First-principles data

At the RPBE on rescaled r2SCAN geometries level, cleavage along the (100) plane of IrAl (Pm-3m) (4.23 Å × 4.23 Å simulation cell, separated along a stepped cut) (remark: not checked against measurements) shows a work of cleavage into two relaxed surfaces with the energetically most favourable structure found at the r2SCAN level of 4.11 J m-2.
At the PBEsol on rescaled r2SCAN geometries level, cleavage along the (001) plane of tungsten disilicide (WSi₂) (I4/mmm) (C11b structure, cleaved between layers 1.32 Å apart, both surfaces Si-terminated) (remark: not checked against measurements) shows a relaxed work of separation W_sep in the 1×1 surface cell (both surfaces combined) of 5.64 J m-2, an ideal work of separation W_sep to create two unrelaxed surfaces of 5.70 J m-2 and a maximum traction under rigid separation (estimated at the r2SCAN peak-traction opening) of 38.0 GPa.
At the RPBE on rescaled r2SCAN geometries level, cleavage through a sheet of Cu on Ru sites in the (0001) plane of Ru (P63/mmc) (3.95 Cu per nm² or 1 per 4 primitive cells of the plane, neutral cell, cut between atomic planes 2.13 Å apart) (remark: not checked against measurements) shows a relaxed work of separation W_sep (both surfaces combined) of 4.26 J m-2.
According to r2SCAN, cleavage on the (110) plane of PtAl2 (Fm-3m) (fluorite-type structure, cut between atomic planes 2.09 Å apart, with Pt and Al outermost on both sides) (remark: not checked against measurements) has a relaxed work of separation W_sep in the 1×1 surface cell (both surfaces combined) of 2.98 J m-2, an ideal work of separation W_sep to create two unrelaxed surfaces of 3.09 J m-2, a maximum traction under rigid separation of 20.8 GPa, a displacement jump at peak traction of 0.6 Å and an ideal work of separation per severed bond (no relaxation) of 0.59 eV.
According to RPBE on rescaled r2SCAN geometries, cleavage through a sheet of Li on Cu sites in the (111) plane of Cu (Fm-3m) (4.52 Li per nm² or 1 per 4 primitive cells of the plane, neutral cell, cut between atomic planes 2.06 Å apart) (remark: not checked against measurements) has a relaxed work of separation W_sep (both surfaces combined) of 2.09 J m-2.
According to RPBE on rescaled PBEsol geometries, cleavage along the (100) plane of cobalt (Co) (Fm-3m) (cut across the 1.73 Å interlayer gap) (remark: not checked against measurements) has a relaxed work of separation W_sep in the 1×1 surface cell (both surfaces combined) of 4.44 J m-2, an ideal work of separation W_sep to create two unrelaxed surfaces of 4.50 J m-2 and a maximum traction under rigid separation (estimated at the PBEsol peak-traction opening) of 30.6 GPa.
At the RPBE on rescaled r2SCAN geometries level, cleavage along the (11-22) plane of tantalum nitride (TaN) (P-6m2) (WC-type phase, cut through a 1.03 Å interlayer gap, Ta and N atoms in the outermost plane of each half) (remark: not checked against measurements) shows a relaxed work of separation W_sep in the 1×1 surface cell (both surfaces combined) of 5.57 J m-2, an ideal work of separation W_sep to create two unrelaxed surfaces of 6.28 J m-2 and a maximum traction under rigid separation (estimated at the r2SCAN peak-traction opening) of 52.4 GPa.
According to RPBE on rescaled r2SCAN geometries, cleavage on the (110) plane of RhAl (Pm-3m) (cut between atomic planes 2.10 Å apart, with Rh and Al outermost on both sides) (remark: not checked against measurements) has a relaxed work of separation W_sep in the 1×1 surface cell (both surfaces combined) of 3.26 J m-2, an ideal work of separation W_sep to create two unrelaxed surfaces of 3.47 J m-2 and a maximum traction under rigid separation (estimated at the r2SCAN peak-traction opening) of 25.5 GPa.
At the r2SCAN level, cleavage along the (211) plane of silicon (Si) (Fd-3m) (cut within an atomic layer, leaving some of its atoms on each side) (remark: not checked against measurements; may depend on the slab's thickness; the slab may have begun to change phase, so it may depend on the thickness) shows a relaxed work of separation W_sep in the 1×1 surface cell (both surfaces combined) of 3.33 J m-2.
At the r2SCAN+rVV10 on r2SCAN geometries level, cleavage along the (110) plane of titanium nitride (TiN) (Fm-3m) (separated between two adjacent mixed Ti–N layers, originally 1.50 Å apart) (remark: not checked against measurements; r2SCAN probably overstates the clean faces' magnetism) shows a relaxed work of separation W_sep in the 1×1 surface cell (both surfaces combined) of 6.59 J m-2, an ideal work of separation W_sep to create two unrelaxed surfaces of 7.25 J m-2 and a maximum traction under rigid separation (estimated at the r2SCAN peak-traction opening) of 48.9 GPa.
According to PBEsol on rescaled r2SCAN geometries, cleavage on the (110) plane of Rh (Fm-3m) (cut between atomic planes 1.34 Å apart) (remark: not checked against measurements; may be of another magnetic state) has a relaxed work of separation W_sep in the 1×1 surface cell (both surfaces combined) of 5.81 J m-2, an ideal work of separation W_sep to create two unrelaxed surfaces of 6.05 J m-2 and a maximum traction under rigid separation (estimated at the r2SCAN peak-traction opening) of 36.8 GPa.
According to PBEsol on rescaled r2SCAN geometries, cleavage on the (101) plane of Pt2Si (I4/mmm) (cut between atomic planes 1.64 Å apart, with Pt outermost on both sides) (remark: not checked against measurements) has a relaxed work of separation W_sep in the 1×1 surface cell (both surfaces combined) of 3.04 J m-2, an ideal work of separation W_sep to create two unrelaxed surfaces of 3.53 J m-2 and a maximum traction under rigid separation (estimated at the r2SCAN peak-traction opening) of 26.3 GPa.
According to r2SCAN, cleavage along the (110) plane of titanium carbide (TiC) (Fm-3m) (separated between two adjacent mixed Ti–C layers, originally 1.53 Å apart) (remark: not checked against measurements) has a relaxed work of separation W_sep in the 1×1 surface cell (both surfaces combined) of 7.81 J m-2, an ideal work of separation W_sep to create two unrelaxed surfaces of 8.48 J m-2, a maximum traction under rigid separation of 54.2 GPa, a displacement jump at peak traction of 0.6 Å and an ideal work of separation per severed bond (no relaxation) of 1.75 eV.
At the HSE06 on r2SCAN geometries level, cleavage along the (100) plane of lead telluride (PbTe) (Fm-3m) (separated between two adjacent mixed Pb–Te layers, originally 3.27 Å apart) (remark: not checked against measurements) shows a relaxed work of separation W_sep in the 1×1 surface cell (both surfaces combined) of 0.374 J m-2.
At the RPBE on rescaled r2SCAN geometries level, cleavage on the (110) plane of Pt (Fm-3m) (cut between atomic planes 1.39 Å apart) (remark: not checked against measurements) shows a relaxed work of separation W_sep in the 1×1 surface cell (both surfaces combined) of 3.27 J m-2, an ideal work of separation W_sep to create two unrelaxed surfaces of 3.52 J m-2 and a maximum traction under rigid separation (estimated at the r2SCAN peak-traction opening) of 23.7 GPa.
According to RPBE on rescaled r2SCAN geometries, cleavage along the (01-12) plane of bismuth (Bi) (R-3m) (A7 structure, cleaved between atomic layers separated by 3.07 Å) (remark: not checked against measurements; may depend on the slab's thickness) has a relaxed work of separation W_sep in the 1×1 surface cell (both surfaces combined) of 0.337 J m-2.
At the PBEsol on rescaled r2SCAN geometries level, cleavage on the (11-20) plane of Si3N4 (P63/m) (β-Si3N4-type structure, a cut that shares one atomic plane's atoms between the two sides, with N outermost on both sides) (remark: not checked against measurements) shows a relaxed work of separation W_sep in the 1×1 surface cell (both surfaces combined) of 4.05 J m-2.
At the RPBE on rescaled r2SCAN geometries level, cleavage along the (210) plane of aluminum (Al) (Fm-3m) (cut across the 0.89 Å interlayer gap) (remark: not checked against measurements) shows a relaxed work of separation W_sep in the 1×1 surface cell (both surfaces combined) of 1.898 J m-2, an ideal work of separation W_sep to create two unrelaxed surfaces of 1.958 J m-2 and a maximum traction under rigid separation (estimated at the r2SCAN peak-traction opening) of 11.2 GPa.
At the r2SCAN+rVV10 on r2SCAN geometries level, cleavage on the (111) plane of CoSi2 (Fm-3m) (fluorite-type structure, cut between atomic planes 1.53 Å apart, with Si outermost on both sides) (remark: not checked against measurements) shows a relaxed work of separation W_sep in the 1×1 surface cell (both surfaces combined) of 3.84 J m-2, an ideal work of separation W_sep to create two unrelaxed surfaces of 3.95 J m-2 and a maximum traction under rigid separation (estimated at the r2SCAN peak-traction opening) of 32.4 GPa.
At the PBEsol on rescaled r2SCAN geometries level, cleavage along the (211) plane of zirconium carbide (ZrC) (Fm-3m) (a cut that shares one atomic plane's atoms between the two sides, with C outermost on one side and Zr on the other) (remark: not checked against measurements; may be of another magnetic state; may depend on the slab's thickness; a molecule has left the face, so the crystal has begun to decompose) shows a relaxed work of separation W_sep in the 1×1 surface cell (both surfaces combined) of 5.90 J m-2.
At the r2SCAN level, cleavage on the (-201) plane of Ga2O3 (C2/m) (β-gallia-type structure, axes b < c < a, β = 104°, a corrugated cut whose sides interlock by 0.03 Å, with Ga outermost on both sides) (remark: not checked against measurements) shows a relaxed work of separation W_sep in the 1×1 surface cell (both surfaces combined) of 1.893 J m-2.
At the r2SCAN level, cleavage on the (211) plane of Ir (Fm-3m) (cut between atomic planes 0.78 Å apart) (remark: not checked against measurements) shows a relaxed work of separation W_sep in the 1×1 surface cell (both surfaces combined) of 6.00 J m-2, an ideal work of separation W_sep to create two unrelaxed surfaces of 6.34 J m-2, a maximum traction under rigid separation of 41.2 GPa, a displacement jump at peak traction of 0.45 Å and an ideal work of separation per severed bond (no relaxation) of 0.72 eV.
According to r2SCAN+rVV10 on r2SCAN geometries, cleavage on the (100) plane of C (Fd-3m) (cut between atomic planes 0.89 Å apart) (remark: not checked against measurements) has a relaxed work of separation W_sep in the 1×1 surface cell (both surfaces combined) of 18.49 J m-2, an ideal work of separation W_sep to create two unrelaxed surfaces of 19.22 J m-2 and a maximum traction under rigid separation (estimated at the r2SCAN peak-traction opening) of 223.4 GPa.
At the r2SCAN level, cleavage along the (10-11) plane of silicon carbide (SiC) (P6₃mc) (polytype: 4H, atomic plane spacing at cut: 0.48 Å, terminations: Si on one face, C on the other) (remark: not checked against measurements; may depend on the slab's thickness) shows a relaxed work of separation W_sep in the 1×1 surface cell (both surfaces combined) of 6.65 J m-2, an ideal work of separation W_sep to create two unrelaxed surfaces of 8.26 J m-2 and an ideal work of separation per severed bond (no relaxation) of 3.31 eV.
At the r2SCAN level, cleavage along the (01-12) plane of alumina (Al₂O₃) (R-3c) (corundum structure, cleaved between layers 1.35 Å apart, both surfaces O-terminated) (remark: not checked against measurements) shows a relaxed work of separation W_sep in the 1×1 surface cell (both surfaces combined) of 3.90 J m-2, an ideal work of separation W_sep to create two unrelaxed surfaces of 5.02 J m-2, a maximum traction under rigid separation of 43.1 GPa, a displacement jump at peak traction of 0.41 Å and an ideal work of separation per severed bond (no relaxation) of 1.91 eV.
At the HSE06 on r2SCAN geometries level, cleavage along the (01-12) plane of lithium niobate (LiNbO₃) (R3c) (LiNbO₃ prototype, cleavage through the 0.98 Å interlayer gap, complementary Li and O terminations) (remark: not checked against measurements; may depend on the slab's thickness) shows a relaxed work of separation W_sep in the 1×1 surface cell (both surfaces combined) of 1.569 J m-2.
According to PBEsol on rescaled r2SCAN geometries, cleavage along the (110) plane of lead sulfide (PbS) (Fm-3m) (separated between two adjacent mixed Pb–S layers, originally 2.11 Å apart) (remark: not checked against measurements; may depend on the slab's thickness) has a relaxed work of separation W_sep in the 1×1 surface cell (both surfaces combined) of 0.923 J m-2.
According to r2SCAN+rVV10 on r2SCAN geometries, cleavage along the (110) plane of sodium chloride (NaCl) (Fm-3m) (5.60 Å × 7.92 Å simulation cell, separated along a stepped cut) (remark: not checked against measurements) has a work of cleavage into two relaxed surfaces with the energetically most favourable structure found at the r2SCAN level of 0.818 J m-2.
At the PBEsol level, the fcc Rh(111) / ~10 Å melt-quenched Ta₃SiN₂ / fcc Rh(111) junction (energy minimum of 3 small configurations, bottom-up stacking, close-packed rows parallel, lead orientations aligned) (remark: the same calculation in r2SCAN missed its lab check; a learned potential made the glass; the parted faces rebuild) shows a relaxed work of separation at the weakest rigid cut of 3.89 J m-2.
According to PBEsol on rescaled r2SCAN geometries, cleavage along the (210) plane of ruthenium aluminide (RuAl) (Pm-3m) (cleaved between atomic layers 0.67 Å apart, one surface Ru-terminated and the other Al-terminated) (remark: not checked against measurements; may be of another magnetic state) has a relaxed work of separation W_sep in the 1×1 surface cell (both surfaces combined) of 5.68 J m-2, an ideal work of separation W_sep to create two unrelaxed surfaces of 5.94 J m-2 and a maximum traction under rigid separation (estimated at the r2SCAN peak-traction opening) of 35.5 GPa.
According to r2SCAN, cleavage along the (111) plane of zinc sulfide (ZnS) (F-43m) (stepped cleavage, 7.63 × 7.63 Å surface cell, γ = 60°) (remark: not checked against measurements; may depend on the slab's thickness) has a work of cleavage into two relaxed surfaces with the energetically most favourable structure found at the r2SCAN level of 1.547 J m-2.
At the r2SCAN level, cleavage along the (110) plane of boron nitride (BN) (F-43m) (separated between two adjacent mixed B–N layers, originally 1.28 Å apart) (remark: not checked against measurements) shows a relaxed work of separation W_sep in the 1×1 surface cell (both surfaces combined) of 5.85 J m-2, an ideal work of separation W_sep to create two unrelaxed surfaces of 9.80 J m-2, a maximum traction under rigid separation of 90.8 GPa, a displacement jump at peak traction of 0.45 Å and an ideal work of separation per severed bond (no relaxation) of 2.82 eV.